AlCoSi in P2<sub>1</sub>/m, monoclinic, neutral Vac<sub>Si</sub> center, Si-rich by r2SCAN (remark: ends as Co on Si's site beside a vacancy of Co) → defect formation enthalpy ΔH<sub>f</sub> 2.02 eV
La4SiAs2Se in P2/m, neutral Se vacancy, Se-rich by r2SCAN+rVV10 → defect formation enthalpy ΔH<sub>f</sub> 5.25 eV
Al<sub>21</sub>Pd<sub>8</sub> in I4<sub>1</sub>/a, tetragonal, neutral Vac<sub>Al</sub> center, 16f site at (0.07, 0.16, 0.35), Al-rich conditions by r2SCAN → defect formation enthalpy ΔH<sub>f</sub> 0.36 eV
TiCaN<sub>2</sub> in Pmmn, orthorhombic, neutral Vac<sub>Ca</sub> center, Ca-rich by r2SCAN → defect formation enthalpy ΔH<sub>f</sub> 5.86 eV
Co21Sn2B6 in Fm-3m, neutral Co vacancy, site 32f at 0.39 0.39 0.39, Co-rich by r2SCAN → defect formation enthalpy ΔH<sub>f</sub> 0.99 eV
Ga<sub>3</sub>Sr<sub>3</sub>Ge<sub>2</sub>SbO<sub>14</sub> in P321, trigonal, neutral Vac<sub>O</sub> center, Wyckoff position 2d (1/3, 2/3, 0.81), O-rich conditions by r2SCAN → defect formation enthalpy ΔH<sub>f</sub> 3.50 eV
orthorhombic VInO<sub>4</sub>, neutral Va<sub>In</sub> center, In-rich by r2SCAN → defect formation enthalpy ΔH<sub>f</sub> 9.82 eV
Mo<sub>16</sub>YO<sub>44</sub> in P1, triclinic, neutral Vac<sub>O</sub> center, Wyckoff 1a, (x, y, z) = (0.0, 0.53, 0.75), O-rich chemical potentials by r2SCAN+U (remark: Another defect let the crystal relax to a form that is 6 meV per atom lower, so the crystal is unstable at 0 K, and these numbers are for the undistorted form) → defect formation enthalpy ΔH<sub>f</sub> 3.45 eV
InSbS in C2/m, monoclinic, neutral Vac<sub>S</sub> center, S-rich by r2SCAN+rVV10 → defect formation enthalpy ΔH<sub>f</sub> 2.55 eV
Mn<sub>2</sub>LaGe<sub>2</sub> in I4/mmm, tetragonal, neutral Vac<sub>La</sub> center, La-rich by r2SCAN → defect formation enthalpy ΔH<sub>f</sub> 4.09 eV
Cu2GaAlO4 in P-3m1, neutral Ga vacancy, Ga-rich by r2SCAN → defect formation enthalpy ΔH<sub>f</sub> 5.78 eV
CoBaOS in Cmcm, orthorhombic, neutral Vac<sub>S</sub> center, S-rich by r2SCAN → defect formation enthalpy ΔH<sub>f</sub> 4.08 eV
Pd2B in Pnnm, neutral B vacancy, B-rich by r2SCAN → defect formation enthalpy ΔH<sub>f</sub> 0.53 eV
Ba2Cu2O3 in C2/m, neutral Cu vacancy, Cu-rich by r2SCAN → defect formation enthalpy ΔH<sub>f</sub> 1.50 eV
CaBa<sub>2</sub>C<sub>6</sub>O<sub>6</sub>N<sub>6</sub> in R-3, rhombohedral, neutral Vac<sub>O</sub> center, O-rich by r2SCAN → defect formation enthalpy ΔH<sub>f</sub> 4.98 eV
stibnite Sb2S3 in Pnma, neutral Sb vacancy, site 4c at 0.03 0.25 0.17, Sb-rich by r2SCAN+rVV10 → defect formation enthalpy ΔH<sub>f</sub> 2.38 eV
α-Ta<sub>2</sub>C, neutral Vac<sub>Ta</sub> center, Ta-rich by r2SCAN → defect formation enthalpy ΔH<sub>f</sub> 5.46 eV
Rh<sub>5</sub>TaSc<sub>4</sub> in P4/mmm, tetragonal, neutral Vac<sub>Rh</sub> center, Wyckoff position 2h (0.5, 0.5, 0.09), in the Rh-rich limit by r2SCAN → defect formation enthalpy ΔH<sub>f</sub> 1.97 eV
HgBeTe2 in I-42d, neutral beryllium vacancy, Be-rich conditions by r2SCAN+rVV10 → defect formation enthalpy ΔH<sub>f</sub> 1.94 eV
alpha-B in R-3m, neutral B vacancy, site 18h at 0.14 0.86 0.14, B-rich by r2SCAN → defect formation enthalpy ΔH<sub>f</sub> 3.25 eV
CrVO4-type InPO<sub>4</sub>, neutral Vac<sub>P</sub> center, P-rich by r2SCAN → defect formation enthalpy ΔH<sub>f</sub> 12.98 eV
Pd<sub>5</sub>MgP in P4/mmm, tetragonal, neutral Vac<sub>P</sub> center, P-rich by r2SCAN → defect formation enthalpy ΔH<sub>f</sub> 3.88 eV
rosiaite-type CaSb<sub>2</sub>O<sub>6</sub>, neutral Vac<sub>O</sub> center, O-rich by r2SCAN → defect formation enthalpy ΔH<sub>f</sub> 4.03 eV
GaPd<sub>3</sub>Sc<sub>4</sub> in R-3m, rhombohedral, neutral Vac<sub>Pd</sub> center, Pd-rich growth conditions, 6c site at fractional coordinates (0, 0, 0.25) by r2SCAN → defect formation enthalpy ΔH<sub>f</sub> 2.16 eV
Ga<sub>2</sub>SiTe in I-42d, tetragonal, neutral Vac<sub>Te</sub> center, Te-rich by r2SCAN+rVV10 → defect formation enthalpy ΔH<sub>f</sub> 3.38 eV
Ta<sub>3</sub>YN<sub>6</sub> in P2<sub>1</sub>/m, monoclinic, neutral Vac<sub>Ta</sub> center, lattice site 2e, (x, y, z) = (0.48, 0.25, 0.33), at the Ta-rich chemical potential by r2SCAN → defect formation enthalpy ΔH<sub>f</sub> 7.40 eV
ZnCd<sub>2</sub>Hg<sub>2</sub>Te<sub>5</sub> in I-4m2, tetragonal, neutral Vac<sub>Te</sub> center, Te-rich growth conditions, 2c site at fractional coordinates (0, 0.5, 0.25) by r2SCAN+rVV10 (remark: ends as Hg on Te's site beside a vacancy of Hg) → defect formation enthalpy ΔH<sub>f</sub> 1.34 eV
La3Ni3Zn in Cmcm, neutral Zn vacancy, Zn-rich by r2SCAN (remark: ends as Ni on Zn's site beside a vacancy of Ni) → defect formation enthalpy ΔH<sub>f</sub> 1.32 eV
Ag2SiO3 in P212121, neutral Ag vacancy, site 4a at 0.02 0.09 0.28, Ag-rich by r2SCAN → defect formation enthalpy ΔH<sub>f</sub> 0.88 eV
ZnTi<sub>3</sub>O in Cmcm, orthorhombic, neutral Vac<sub>O</sub> center, O-rich by r2SCAN → defect formation enthalpy ΔH<sub>f</sub> 6.30 eV
Y<sub>3</sub>NTe<sub>3</sub> in P2<sub>1</sub>/c, monoclinic, neutral Vac<sub>Te</sub> center, lattice site 4e, (x, y, z) = (0.01, 0.23, 0.69), at the Te-rich chemical potential by r2SCAN+rVV10 → defect formation enthalpy ΔH<sub>f</sub> 4.03 eV
eta-MgZn2 in P63/mmc, neutral Mg vacancy, Mg-rich by r2SCAN → defect formation enthalpy ΔH<sub>f</sub> 1.05 eV